Computed values

BiZrS2 (space group C2/c) / r2SCAN / enthalpy of formation: -1.23 eV atom⁻¹
monoclinic YScAl$_3$Si$_2$ (space group Cm, #8) / r2SCAN / abs. cross section per particle volume (small sphere in water, 400–700 nm): 11 μm²/μm³ / abs. cross section per particle volume (small sphere in water, 700–1350 nm): 4.3 μm²/μm³
Ni3ZnAl2 (space group P4/mmm) / r2SCAN / compression modulus: 174 GPa
monoclinic BaNiZn$_{11}$ (space group C2/m, #12) / r2SCAN / spectral width of the hyperbolic regime: 0.00 eV / average interband dielectric loss factor ε″ over the 800–2500 nm band: 53
tetragonal VCuSb (space group I4/mmm, #139) / r2SCAN / V-3d N(E$_F$) per eV per V atom: 0.78 / Cu-3d N(E$_F$) per eV per Cu atom: 0.18 / Sb-5s N(E$_F$) per eV per Sb atom: 0.054 / Sb-5p N(E$_F$) per eV per Sb atom: 0.38
triclinic Ni$_5$(SeO$_3$)$_4$Cl$_2$ (space group P-1, #2) / r2SCAN+U / μ_0M_s: 0.070 T
triclinic platinum(IV) pyrophosphate (space group P-1, #2) / r2SCAN shifted to the HSE06 gap / energy at which direct absorption first reaches 1 per micrometre: 3.65 eV / theoretical absorption onset relative to the band gap: 0.31 eV / energy at which direct absorption first reaches 10 per micrometre: 4.20 eV / direct absorption coefficient at 589 nm: 0.00 per μm / ideal solar cell efficiency for a 0.5 μm thick absorber with direct absorption only: 0.7 %
rhombohedral Ta$_8$VC$_4$S$_8$ (space group R-3m, #166) / r2SCAN / 5d-projected electron count per Ta site in the occupied bands: 3.8 / 3d-projected electron count per V site in the occupied bands: 3.8 / vanadium 3d band centre (filled states only, Fermi level at zero): -1.87 eV / 2p-projected electron count per C site in the occupied bands: 3.4 / carbon 2p band centre (filled states only, Fermi level at zero): -5.11 eV / 3p-projected electron count per S site in the occupied bands: 4.5
Zr4CoN2 (space group Cmcm) / r2SCAN / average Bader charge of Zr: 1.49 e / average Bader charge of Co: -2.08 e / average Bader charge of N: -1.95 e
monoclinic SrRhBi (space group P2$_1$/c, #14) / r2SCAN+rVV10 / intraband plasma frequency: 1.94 eV / rms band velocity at the Fermi level: 3.96 ×10⁵ m/s / resistivity–mean free path product (ρλ): 54.6 ×10⁻¹⁶ Ω m² / smallest intraband plasma frequency: 1.45 eV / Drude plasma energy (maximum over directions): 2.32 eV / resistivity × MFP along the best axis: 39.5 ×10⁻¹⁶ Ω m²
triclinic CrPuO$_4$(OH)$_2$ (space group P-1, #2) / r2SCAN / electron effective mass at 15° from the c axis: 1.6 m_0 / conduction-band effective mass at 15° from the a axis: 2.4 m_0 / effective mass of electrons (4° from the normal to the a–c plane): 19 m_0
cubic SrPd$_4$Ge$_{12}$ (space group Im-3, #204) / r2SCAN / ε$_2$^inter(3 eV): 15 / ε$_2$^inter(5 eV): 6.3
tetragonal Cs$_2$Sr$_2$AsP (space group P4mm, #99) / HSE06 / theoretical bandgap: 1.83 eV
orthorhombic Rb$_2$CuCoF$_6$ (space group Cmmm, #65) / r2SCAN+U shifted to the HSE06 gap / long-wavelength index of refraction: 1.59 / high-frequency dielectric constant: 2.52 / 589 nm refractive index: 1.62 / optical birefringence (λ → ∞): 0.087 / birefringence (λ = 589 nm): 0.114 / constringence: 20
La6Ir3Pt (space group P21/m) / r2SCAN / enthalpy of formation: -0.83 eV atom⁻¹
trigonal Mg$_2$ZnO$_3$ (space group P-3m1, #164) / r2SCAN / 3d-projected electron count per Zn site in the occupied bands: 9.9 / centroid of the occupied Zn 3d PDOS (E$_{VBM}$ = 0): -4.31 eV / 2p-projected electron count per O site in the occupied bands: 5.5 / centroid of the occupied O 2p PDOS (E$_{VBM}$ = 0): -2.30 eV
monoclinic K$_6$O$_3$Cl (space group P2$_1$/m, #11) / r2SCAN+rVV10 / average Bader charge of K: 0.79 e / average Bader charge of O: -1.30 e / average Bader charge of Cl: -0.85 e
cubic ordered In$_{0.75}$Ga$_{0.25}$ (space group Fm-3m, #225) / r2SCAN / ε$_2$^inter(3 eV): 2.9 / ε$_2$^inter(5 eV): 0.73
hexagonal Mg$_2$RhGa (space group P6$_3$/mmc, #194) / r2SCAN / distance between the nearest rhodium and gallium atoms: 2.50 Å / distance between the nearest magnesium and rhodium atoms: 2.88 Å
trigonal Ba$_3$PbSn$_2$O$_9$ (space group P-3m1, #164) / r2SCAN / distance between the nearest tin and oxygen atoms: 2.06 Å / distance between the nearest lead and oxygen atoms: 2.15 Å / distance between the nearest barium and oxygen atoms: 2.95 Å
K2CuAsCl6 (space group C2) / r2SCAN+rVV10 / 3p-projected electron count per K site in the occupied bands: 6.0 / centroid of the occupied K 3p PDOS (E$_{VBM}$ = 0): -13.79 eV / 3d-projected electron count per Cu site in the occupied bands: 9.8 / centroid of the occupied Cu 3d PDOS (E$_{VBM}$ = 0): -1.08 eV / 4s-projected electron count per As site in the occupied bands: 1.6 / centroid of the occupied As 4s PDOS (E$_{VBM}$ = 0): -9.72 eV
tetragonal FeCoPt$_2$ (space group I4/mmm, #139) / r2SCAN / unscreened free-carrier plasma energy ħω_p: 6.41 eV / solar-weighted absorptance of an optically thick sample: 36 % / T$_{lum}$ (film thickness 10 nm): 13 % / spectral width of the hyperbolic regime: 0.00 eV / average interband dielectric loss factor ε″ over the 800–2500 nm band: 21
Nd3TiSb5 (space group P63/mcm) / r2SCAN+rVV10 / enthalpy of formation: -1.08 eV atom⁻¹
tetragonal V$_7$Co (space group I4/mmm, #139) / r2SCAN / ρλ along the worst axis: 15.2 ×10⁻¹⁶ Ω m² / spin polarization of the current: -19 %